initially bare monoclinic HfO₂ (1̄11) surface after exchanging 0.8 O nm⁻² for 2 Br apiece, 1.31 nm² cell | r2SCAN+rVV10 | mean net atomic charge (Bader) before modification, surface Hf that gains 1 added Br neighbors: 2.69 e | mean atoms-in-molecules (AIM) Bader charge after the modification for surface Hf having 1 added Br in its coordination shell: 2.67 e | initial mean bond distance to back-bonded O neighbors, intact bonds, for surface Hf that takes up 1 added Br: 2.153 Å | mean bond distance from surface Hf carrying 1 added Br to its back-bonded O neighbors, intact bonds, after modification: 2.138 Å
carbon (C) (Fd3̄m), interstitial oxygen atom (Oᵢ), charge 0, C2 symmetry, local vibrational mode: the highest of 2 found about its light atoms, an asymmetric C-O-C stretch | r2SCAN | fraction of the mode's kinetic energy localized on the defect's O atom: 0.60 | kinetic energy distribution (KED) fraction for one carbon atom 1.26 Å from the defect's oxygen: 0.21 | kinetic energy distribution (KED) fraction for one carbon atom 1.27 Å from the defect's oxygen: 0.17 | tilt of the defect O atom's oscillation direction away from ⟨111⟩: 1 deg
an extra Al atom in amorphous TiO2, charge +3, mean over cells | HSE06 on r2SCAN geometries (remark: not checked against measurements; a learned potential made the glass) | migration barrier over 10 Å from the lowest-energy site: 2.37 eV
gaseous ZrHCl3, name: trichlorohydridozirconium | ωB97X-D3(BJ) | distance between Zr and H: 1.822 Å | distance between the central Zr atom and a coordinating Cl atom: 2.314 Å | chlorine–zirconium–chlorine angle: 113 deg | smallest angle subtended at zirconium by its chlorine and hydrogen neighbours: 105 deg | largest angle subtended at Zr by Cl and H: 106 deg
amorphous InGaZnO₄ bearing 6.9 OH groups per square nanometer, surface O atom (bonded to Ga, and to Ta of the adsorbate; 1.0 Å below the adsorbate-free surface's top heavy atom) beside reacted TaCl5 (split into Cl4Ta (on In and O) and Cl (on Ga)), coverage 0.86 per nm² | r2SCAN+rVV10 (remark: one small patch, and a learned potential made the glass; the surface is metastable, as it has a lower form; other products may be lower) | bond length d(O-Ga): 1.90 Å | oxygen–tantalum bond distance to the adsorbate: 1.86 Å
gas-phase dissociation SiCl4(NHMe2) → SiCl3(NHMe2) + Cl | B2GP-PLYP-D3(BJ)//ωB97X-D3(BJ) (remark: not checked against measurements) | ΔE_diss(0 K): 4.15 eV
β-Si₃N₄(0001) with 6.0 surface NH₂ and 6.0 surface NH species per square nanometre, reaction N-GaMe2* + NH3 → N-GaMe(NH2)* + CH4 (co-reactant's ligand exchange; following N-H* + GaMe3 → N-GaMe2* + CH4; the grafted Ga is bonded to one N and one NH2 of the surface), 1.50 nm² cell | rev-vdW-DF2//r2SCAN+rVV10 (remark: not checked against measurements) | energy of adsorption before reaction, with negative values for bound states: -0.42 eV | reaction energy ΔE, separated reactants → separated products: -0.58 eV | energy of reaction from isolated reactants to isolated products, at the best site identified: -0.85 eV | pre-desorption reaction energy, from separated reactants to adsorbed products: -0.72 eV | energy cost of desorbing the gaseous product from the surface: 0.14 eV
aqueous conversion of [Co(C3H6NO2)(H2O)4]⁺ (octahedral, quartet, ligand bound by 1 amine N and 1 carboxyl O) to [Co(C3H7NO2)(OH)(H2O)4]⁺ (octahedral, quartet, ligand bound by 1 carboxyl O, protonated at amine N), balanced by liquid water; ligand, in any protonation state: β-alaninate | LC-ωPBE-D3(BJ)/SMD//B3LYP-D4 with no outer waters (remark: not checked against measurements) | standard Gibbs energy change at 25 °C: 37.0 kJ mol⁻¹
Si(111) covered by 1 ML H (one per top Si atom), etch step (*Si)2SiF2 + HF(g) + H2O(g) → (*Si)SiF3 + *SiH + H2O(g) (HF breaking the Si-Si back bond, with H2O as the proton's relay; once the site has reacted with 1 HF), 1.15 nm² cell | RPBE//r2SCAN+rVV10 (remark: not checked against measurements) | initial-state coadsorption energy E_coads for both molecules (negative values indicate binding): -0.27 eV | overall reaction energy, separated reactants to separated products: -0.74 eV | energy of the adsorbed product state with respect to the separated reactants: -0.59 eV | desorption energy of the gaseous reaction product: -0.15 eV
α-AlF3(01-12) at its sixfold site, ligand transfer F* + AlCl(CH3)2 → Cl* + AlF(CH3)2, which hands Cl to a top Al atom (originally bonded to 6 F), 1.92 nm² cell | transition-state theory on RPBE//r2SCAN+rVV10 (remark: r2SCAN+rVV10 missed its lab check on barriers; a higher saddle may lie on the way; a lower path may exist; the products lie above the transition state) | log10 k (k in s⁻¹) at 150 °C, starting from the adsorbed state: -2.1 | log10 k (k in s⁻¹) at 250 °C, starting from the adsorbed state: 0.7 | log10 k (k in s⁻¹) at 350 °C, starting from the adsorbed state: 2.6
clean Co(0001) surface, reaction C6H6N* + H2O → aniline + OH* at a full inhibitor layer of aniline (bound by aniline → C6H6N* + ½ H2; 2.0 per nm²), 1.47 nm² cell | rev-vdW-DF2//r2SCAN+rVV10 (remark: r2SCAN+rVV10 missed its lab check on layers' densities and losses; an unconfirmed saddle; the reference surface isn't in its lowest form; the saddle covers only part of the step; the top comes before the co-reactant splits) | apparent barrier (transition state vs. separated reactants): -0.42 eV
Mn on Cu sites at the (211) twin boundary in θ-CuAl₂, one solute atom per 0.74 nm² | RPBE (remark: not checked against measurements) | Rice-Wang ΔW_sep per solute, no solute migration to a better surface site after cleavage (< 0 embrittling): 0.18 eV
CH₂C(O)CC(CH)O on Ir(211) | RPBE//rev-vdW-DF2 (remark: the same calculation in rev-vdW-DF2 missed its lab check) | formation energy E_f with respect to gaseous CH₄, H₂O and H₂: 7.49 eV
wurtzite GaN (P63mc), Zr on Ga's site, charge +1 | PBEsol (remark: from a small supercell, whose images affect the defect strongly) | Zr-N bond length (3 nearest N atoms): 2.04 Å | Zr–N stretching force constant for the 3 nearest N neighbors: 13.8 eV/Å² | Zr–N distance (4th nearest N atom): 2.06 Å | bond-stretching force constant k between Zr and its 4th closest N atom: 12.4 eV/Å²
the gas-phase dissociation RhF⁻ → Rh⁻ + F | ωB97M-V//ωB97X-D3(BJ) (remark: not checked against measurements; unsure, as CCSD(T) disagrees; a ground state's spin is unsure; an atom's spin-orbit lowering may be too small) | 0 K dissociation energy: 4.31 eV
bare TiSi₂(001) in the C54 phase, reaction [C4H7O]* + Hf(NMe2)4 → NMe2* + [C4H7O]Hf(NMe2)3* (Hf(NMe2)4 = tetrakis(dimethylamido)hafnium) at a full inhibitor layer of butanal (bound by butanal → C4H7O* + H*; 3.8 per nm²), 1.57 nm² cell, gas at 10 Pa | transition-state theory on rev-vdW-DF2//r2SCAN+rVV10 (remark: not checked against measurements; from a constrained structure, not a true saddle; the slab has a lower form; with estimated vibrations) | log10 of the first-order rate constant for reaction of the adsorbed species, in s⁻¹, at 250 °C: -8.8
an isolated pair of neutral Fe and Bi atoms, lowest electronic state found, relative to the separate atoms | scalar-relativistic Hartree-Fock (remark: not checked against measurements) | pair interaction energy at an interatomic distance of 0.35 Å: 7737.4 eV | pair interaction energy at an interatomic distance of 0.4 Å: 5296.8 eV | pair interaction energy at an interatomic distance of 0.45 Å: 3756.0 eV | pair interaction energy at an interatomic distance of 0.5 Å: 2724.1 eV | pair interaction energy at an interatomic distance of 0.6 Å: 1466.4 eV | pair interaction energy at an interatomic distance of 0.7 Å: 826.8 eV
Pca2₁ Hf₀.₅Zr₀.₅O₂ with 6.25% Ge on the cation sites, (111) film at +2% biaxial strain, one quasi-random Hf15Zr15Ge2O64 cell, uniform polarization reversal through the tetragonal structure | r2SCAN+rVV10 (remark: this method missed its lab check; the tetragonal structure is distorted; real films switch at far lower fields) | intrinsic coercive field for forward switching, from the steepest slope of the energy path: 10.8 MV/cm | intrinsic coercive field for backward switching, from the steepest slope of the energy path: 6.0 MV/cm
gaseous Ir(acac)(cod), acac: acetylacetonato, cod: 1,5-cyclooctadiene | ωB97M-V//PBE0-D3(BJ) | ground-state spin multiplicity, M = 2S + 1: 1
freestanding (010)-oriented ZrO₂ thin film 6 cation layers thick, cut from the ferroelectric orthorhombic Pca2_1 phase, polar axis c, with 4 H2O taken up on each face per 27 Å² cell | one-shot HSE06 on r2SCAN+rVV10 orbitals and geometries (remark: the same calculation in r2SCAN+rVV10 missed its lab check) | surface energy σ (mean of both faces, relative to the crystal and free H2O at 0 K): -0.60 J/m^2 | ΔE_ads per H₂O vs. the bare slab (exothermic if negative): -0.981 eV
the fourth transition state in the aqueous cleavage of the Zr-O bond of Zr(OH)3-OSi(OH)3 (a cluster model of a silicate of Zr) by H2O2 (keeping its O-O bond), 3 further explicit waters, etchant at 1 mol/L, a path on which the metal first binds the new group; at this point: Zr-O breaks | ωB97M-V/SMD//B3LYP-D4 | WBI of the Zr–O bond to the leaving group: 0.07 | IAO charge on the central Zr atom: 1.74 e | IAO atomic charge on the departing O atom: -0.90 e
isolated neutral N–Ga atom pair, lowest electronic state found, classical scattering by the repulsive part of the potential, by centre-of-mass energy | scalar-relativistic PBE0 (remark: not checked against measurements) | cross section for momentum transfer at an energy of 100 eV: 2.19 Å² | cross section for momentum transfer at an energy of 300 eV: 1.23 Å² | cross section for momentum transfer at an energy of 1000 eV: 0.590 Å² | cross section for momentum transfer at an energy of 3000 eV: 0.258 Å²
4-layer WS₂ slab with stacking order AbA-CaC-AbA-BcB, sites lettered from the bottom, anions in capitals | r2SCAN+rVV10 (remark: not checked against measurements) | layer-resolved CBM weight (layer 1, numbered bottom to top): 16 % | layer-resolved CBM weight (layer 2, numbered bottom to top): 47 % | layer-resolved CBM weight (layer 3, numbered bottom to top): 30 % | layer-resolved CBM weight (layer 4, numbered bottom to top): 8 %
clean Cu(111) surface, surface Cu atom (bonded to 9 Cu, and to Si of the adsorbate; level with the adsorbate-free surface's top heavy atom; Cu-Cu 2.49 to 2.58 Å, Cu-adsorbate Si 2.83 Å) beside reacted SiHCl3 (split into Cl2HSi (on Cu) and Cl (on Cu)), coverage 1.14 per nm² | r2SCAN on r2SCAN+rVV10 geometries (remark: other products may be lower) | Bader effective charge of copper in the ground state: 0.06 e | Bader charge of Cu with the core hole (hole charge included): 0.56 e